Calculated properties

Compound; Space group; Case; Method; Result
B4 ZnO; -; -; PBEsol; "radial distance R of the 4 nearest O atoms from Zn 1.97 Å; Zn–O bond-stretching stiffness for each of the 4 O atoms closest to Zn 5.6 eV/Å²"
wurtzite BeO; P6_3mc; substitutional Zn on the Be site (Zn_Be), charge state -2; r2SCAN; "distance between Zn and its 4th closest O neighbour 2.41 Å; spring constant along the line from zinc to the 4th closest oxygen atom 2.4 eV/Å²"
α-Ga2O3; R-3c; Zn on Ga's site, charge -1; r2SCAN; "radial distance R of the 3 nearest O atoms from Zn 1.98 Å; Zn–O bond-stretching stiffness for each of the 3 O atoms closest to Zn 5.7 eV/Å²; d(Zn–O) for the 4th–6th nearest O atoms 2.23 Å; Zn–O stretching force constant for the 4th to 6th nearest O atoms 0.5 eV/Å²"